Calculated properties

Compound; Symmetry; System; Functional; Remark; Defect formation energy [eV]
rhombohedral B4 Ga1 P5; R3m, rhombohedral; neutral Ga self-interstitial (Ga(i)), 40-atom simulation cell, with respect to the elemental phases; r2SCAN; -; 5.0
Sc4InAlN6; Pmm2; neutral N vacancy (site 2 of 6), 48-atom cell, from the pure elements; LDA; doubtful: it includes the strain energy of another functional's geometry; 4.4
KNa4I5; Immm; neutral K-on-Na antisite (site 1 of 2), 30-atom cell, from the pure elements; r2SCAN; -; -0.3
trigonal Ag2 Zn7; P-31m, trigonal; neutral Ag vacancy defect (Vac(Ag)), Zn-rich limit, 27-atom supercell; BEEF-vdW; doubtful: it includes the strain energy of another functional's geometry; 0.2